Simulation summary

With r2SCAN, we obtain for Sn diffusion along the coincidence interface of Rh(111) with Ti-terminated TiN(111) (matched at 16:13 surface cells, rotated by 13.9°, TiN strained by -0.4% and -0.4%) (remark: this method missed its lab check; an idealized interface) an energy of the substitutional Sn above the most stable state of Sn there of 0.00 eV. Calculations on Sn diffusion along the Σ5 (210)[001] symmetric tilt grain boundary in fcc Rh with PBEsol (remark: the same calculation in r2SCAN missed its lab check) yield an energy of the substitutional Sn above the most stable state of Sn there of 0.00 eV, an energy of the pair of substitutional Sn and a vacancy on Rh sites above the most stable state of Sn there of 0.42 eV and an energy of the Sn interstitial or interstitialcy above the most stable state of Sn there of 1.17 eV.